Simulation summary

When low-density amorphous InGaZnO4 (5.24 g/cm³) with one O atom replaced by F (oxygen position formerly bound to gallium (1.91 Å), zinc (1.95 Å) and indium (2.17 Å)) is calculated with HISS (remark: a learned potential made the glass; not checked against measurements; one site in one model), the reaction energy for filling the oxygen vacancy with ½F2 (charge state 0 → +1, Fermi level at the CBM, negative if favorable) is -4.28 eV and the reaction energy for filling the oxygen vacancy with ½F2 (charge state +2 → +1, Fermi level at the CBM, negative if favorable) is -5.84 eV.